Computed values

otherwise clean Ge(001)-2×1, reaction NH* → N* + H* (decomposition of an adsorbed fragment; the group's H moves to a surface Ge atom that is two bonds from its site) bridging the two atoms of one dimer (Ge and Ge), 2.56 nm² cell by RPBE//r²SCAN+rVV10 (remark: not checked against measurements; a state with two lone dangling bonds may have a lower, spin-polarized form; other bonds change too; the surface rearranged as it relaxed) → reaction energy 0.73 eV
reaction AlH(N(CH3)2)* → AlH* + N(CH3)2* on Al-terminated D023-ZrAl3(110) by optB88-vdW//rev-vdW-DF2 (remark: this method puts whole depositions too far uphill) → surface reaction energy ΔE, each adsorbate in its own cell -0.02 eV
Si(110):H (1 H per top Si), etch step (*Si)(*SiH)SiBr2 → the surface without it + SiBr2(g) (SiBr2 leaving; once the site has reacted with 1 HBr), 1.25 nm² cell by rev-vdW-DF2//r²SCAN+rVV10 (remark: not checked against measurements) → ΔE_rxn to the adsorbed (pre-desorption) products 0.50 eV
HI* → H* + I* on CH2CHCH2-precovered Mo(110) (2.7 CH2CHCH2/nm²), 1.12 nm² cell by RPBE//rev-vdW-DF2 (remark: not checked against measurements) → surface reaction energy ΔE, each adsorbate in its own cell -2.42 eV
reaction Sc(Me-amd)3* → Sc(Me-amd)2* + Me-amd* on Sc/Si-terminated ScSi(010) (axes c < a < b), Me-amd: N,N'-dimethylacetamidinate by r²SCAN+rVV10//rev-vdW-DF2 (remark: this method puts whole depositions too far uphill) → surface reaction energy ΔE, each adsorbate in its own cell -0.72 eV
CH2CHCCH* → CHCHCCH* + H* on Rh(100) by optB88-vdW//rev-vdW-DF2 (remark: not checked against measurements) → surface reaction energy ΔE, each adsorbate in its own cell -0.07 eV
the reaction SiCl4* → SiCl3* + Cl* on Si-terminated NiSi2(111) precovered with 13.0 Si per nm², 1.15 nm² cell by r²SCAN+rVV10//rev-vdW-DF2 (remark: not checked against measurements; the surface itself rearranges) → surface reaction energy ΔE, each adsorbate in its own cell -1.08 eV
glassy SrTiO3, reaction Ti-O + HF → Ti-F + H-O of one molecule with one Ti-O bond, at one 1.8 Å bond picked as typical, with the attacked Ti bonded to 4 O, and the leaving O to 1 Ti and 3 Sr at angles of 109°, 114° and 124° to the bond by rev-vdW-DF2 on r²SCAN+rVV10 geometries (remark: the same calculation in r2SCAN+rVV10 missed its lab check on reaction energies; a learned potential made the glass; other bonds change too; the search is unsure in glasses with a metal; the molecule falls apart with no barrier; the attacked bond doesn't fully break) → product-state energy with the free molecule plus empty glass as the zero of energy (negative = more stable) -0.64 eV
CF3C(O)CO* dissociation into CF3CO* and CO* on Ir(100) by optB88-vdW//rev-vdW-DF2 (remark: not checked against measurements) → surface reaction energy ΔE, each adsorbate in its own cell -1.57 eV
the reaction Si2H6* → SiH3SiH2* + H* on Si-terminated NbSi2(10-12) precovered with 5.2 I per nm², 1.53 nm² cell by rev-vdW-DF2 (remark: not checked against measurements; the surface itself rearranges; an adsorbed state may be short-lived; the layer rearranges into a higher form than its reference, and a lower one may exist) → surface reaction energy ΔE, each adsorbate in its own cell -0.65 eV
reaction Si2H6* → 2 SiH3* on Si-terminated TaSi2(10-12) precovered with 6.5 I per nm², 1.53 nm² cell by RPBE//rev-vdW-DF2 (remark: not checked against measurements; the surface itself rearranges; an adsorbed state may be short-lived; the layer rearranges into a higher form than its reference, and a lower one may exist; the search may have missed a lower arrangement of the layer) → surface reaction energy ΔE, each adsorbate in its own cell 2.30 eV
adsorbate-free monoclinic ZrO2(-111), reaction TiCl3* → TiCl2* + Cl* (further dissociation; following TiCl4 → TiCl3* + Cl*; the grafted Ti is bonded to two O of the surface), 1.33 nm² cell by HSE06-D3(BJ)//r²SCAN+rVV10 (remark: not checked against measurements) → reaction energy -0.16 eV
the reaction HCOOH* → HCO* + OH* on Ru(10-15) precovered with 1.2 chd per nm², 1.69 nm² cell, chd: 1,3-cyclohexadiene by rev-vdW-DF2 (remark: not checked against measurements) → surface reaction energy ΔE, each adsorbate in its own cell -0.83 eV
(CH3)2NNH2* dissociation into N(CH3)2* and NH2* on Pt(111) by optB88-vdW//rev-vdW-DF2 (remark: not checked against measurements) → surface reaction energy ΔE, each adsorbate in its own cell -0.28 eV
reaction cyclo[C(CH3)(NCH3)N(CH3)SiH]* → SiHN(C(CH3)(NCH3))(CH3)* on Ni/Si-terminated NiSi(010) (axes b < a < c) by r²SCAN+rVV10//rev-vdW-DF2 (remark: not checked against measurements) → surface reaction energy ΔE, each adsorbate in its own cell -0.70 eV
reaction cyclo[CH2CH2CHCHCH]* → CpH* + H* on Al/Cu-terminated η2-CuAl(001) (axes b < c < a) by r²SCAN+rVV10//rev-vdW-DF2 (remark: not checked against measurements) → surface reaction energy ΔE, each adsorbate in its own cell 0.11 eV
reaction Al(iPr-amd)(C2H5)2* → Al(C2H5)2* + iPr-amd* on Al-terminated NiAl(100), iPr-amd: N,N'-diisopropylacetamidinate by optB88-vdW//rev-vdW-DF2 (remark: this method puts whole depositions too far uphill; a bond is so stretched that an adsorbate may be little more than its pieces) → surface reaction energy ΔE, each adsorbate in its own cell -0.58 eV
amorphous ZnSnO3, reaction Sn-O + H2O → Sn-OH + H-O of one molecule with one Sn-O bond, at one 2.03 Å bond picked as typical, with the attacked Sn bonded to 6 O, and the leaving O to 1 Zn and 2 Sn at angles of 106° and 128° to the bond by r²SCAN+rVV10 (remark: this method missed its lab check on reaction energies; a learned potential made the glass; other bonds change too; the search is unsure in glasses with a metal; the molecule falls apart with no barrier; the attacked bond doesn't fully break) → product-state energy with the free molecule plus empty glass as the zero of energy (negative = more stable) 0.57 eV
C2 dissociation (C2* → 2 C*) on the mixed Si/Ti termination of Ti5Si3(0001) by r²SCAN+rVV10//rev-vdW-DF2 (remark: not checked against measurements; run without spin, with rev-vdW-DF2's change with spin added; the program warned about an electronic state; an adsorbed atom has sunk below the surface) → surface reaction energy ΔE, each adsorbate in its own cell -3.77 eV
H-terminated Si(110), reaction H* + H* → H2(g) (recombinative desorption) at two top atoms that face each other across a trough (Ge-H and Ge-H), 1.25 nm² cell by HSE06-D3(BJ)//r²SCAN+rVV10 (remark: not checked against measurements) → energy of reaction to the separated products 1.80 eV, reaction energy with products still adsorbed 1.76 eV, product desorption energy 0.05 eV
the reaction CH3CH(CH3)NC(CH2)NCH(CH3)CH3* → CH3CH(CH3)NC(CH)NCH(CH3)CH3* + H* on Co/Si-terminated CoSi2(110) by optB88-vdW//rev-vdW-DF2 (remark: not checked against measurements) → surface reaction energy ΔE, each adsorbate in its own cell -0.05 eV
glassy HfSiO4, reaction Hf-O + HBr → Hf-Br + H-O of one molecule with one Hf-O bond, at one 2.17 Å bond picked as typical, with the attacked Hf bonded to 6 O, and the leaving O to 3 Hf at angles of 104° and 121° to the bond by rev-vdW-DF2 on r²SCAN+rVV10 geometries (remark: the same calculation in r2SCAN+rVV10 missed its lab check on reaction energies; a learned potential made the glass; other bonds change too; the search is unsure in glasses with a metal; the molecule falls apart with no barrier) → product-state energy with the free molecule plus empty glass as the zero of energy (negative = more stable) 0.68 eV
reaction of adsorbed NH with adsorbed O to give adsorbed OH and adsorbed N on the (110) surface of RuAl terminated by both Al and Ru by rev-vdW-DF2 (remark: not checked against measurements) → surface reaction energy ΔE, each adsorbate in its own cell 0.47 eV
(101) face of α-cristobalite (SiO2) bearing 4.9 single silanols (≡Si–OH) per square nanometre, reaction O-H* + Sn(iPr)(NMe2)3 → O-Sn(iPr)(NMe2)2* + HNMe2 (first ligand exchange), 1.63 nm² cell by HSE06-D3(BJ)//r²SCAN+rVV10 (remark: not checked against measurements; other bonds change too) → reaction energy after byproduct desorption, relative to the separated reactants -1.55 eV, energy change on going from infinitely separated reactants to surface-bound products, before any desorb -2.04 eV, gaseous product desorption energy 0.49 eV
glassy GeSe, reaction Ge-Ge + H2 → Ge-H + H-Ge of one molecule with one Ge-Ge bond, at one 2.72 Å bond picked as typical, with the attacked Ge bonded to 2 Se and 1 Ge, and the leaving Ge to 2 Se and 2 Ge at angles of 114°, 115° and 127° to the bond by rev-vdW-DF2 on r²SCAN+rVV10 geometries (remark: the same calculation in r2SCAN+rVV10 missed its lab check on reaction energies; a learned potential made the glass) → product-state energy with the free molecule plus empty glass as the zero of energy (negative = more stable) 0.60 eV
SiOₓ (amorphous, x = 1.75, cell formula Si40O70), reaction Si-O + H2 → Si-H + H-O of one molecule with one Si-O bond, at one 1.63 Å bond picked for a low product, with the attacked Si bonded to 4 O, and the leaving O to 2 Si at an angle of 139° to the bond by rev-vdW-DF2 on r²SCAN+rVV10 geometries (remark: the same calculation in r2SCAN+rVV10 missed its lab check on reaction energies; the glass is a bond-switching model) → product-state energy with the free molecule plus empty glass as the zero of energy (negative = more stable) 0.48 eV
hydroxylated α-Al2O3(0001), with 15.3 bridging OH per nm², reaction O-H* + O-Ga(OH)2* → (O)2Ga(OH)* + H2O (condensation; following O-H* + GaMe3 → O-GaMe2* + CH4 and then O-GaMe2* + H2O → O-GaMe(OH)* + CH4 and then O-GaMe(OH)* + H2O → O-Ga(OH)2* + CH4; the grafted Ga is bonded to one O and one OH of the surface), 1.37 nm² cell by HSE06-D3(BJ)//r²SCAN+rVV10 (remark: not checked against measurements) → ΔE_rxn (to separated products) 1.14 eV, ΔE (reaction, separated products, best site found) 0.27 eV, ΔE_rxn to the adsorbed products, prior to product desorption 0.35 eV, gaseous product desorption energy 0.79 eV
amorphous Zr2Al2O7, reaction Zr-O + H2 → Zr-H + H-O of one molecule with one Zr-O bond, at one 2 Å bond picked for a low product, with the attacked Zr bonded to 6 O, and the leaving O to 3 Zr at angles of 103° and 126° to the bond by rev-vdW-DF2 on r²SCAN+rVV10 geometries (remark: the same calculation in r2SCAN+rVV10 missed its lab check on reaction energies; a learned potential made the glass; other bonds change too; the search is unsure in glasses with a metal; the attacked bond doesn't fully break) → product-state energy with the free molecule plus empty glass as the zero of energy (negative = more stable) 0.62 eV
conversion of cyclo[CH(CH3)CH2N(CH3)2SiHO]* into SiHOCH(CH2N(CH3)2)(CH3)* on nickel(111) by rev-vdW-DF2 (remark: not checked against measurements) → surface reaction energy ΔE, each adsorbate in its own cell 0.27 eV
the reaction CH3CHCH2* → CH2CHCH2* + H* on Al/Cu-terminated θ-CuAl2(101) by rev-vdW-DF2 (remark: not checked against measurements; the surface itself rearranges) → surface reaction energy ΔE, each adsorbate in its own cell -0.01 eV
the reaction MoO2NBr* → MoO2Br* + N* on Mo/N-terminated β-Mo2N(001) by RPBE//rev-vdW-DF2 (remark: this method puts whole depositions too far uphill) → surface reaction energy ΔE, each adsorbate in its own cell -0.22 eV
reaction Al(N(CH3)2)* + H* → Al* + HN(CH3)2* on Al-terminated Ni2Al3(10-11) by RPBE//rev-vdW-DF2 (remark: this method puts whole depositions too far uphill) → surface reaction energy ΔE, each adsorbate in its own cell -0.07 eV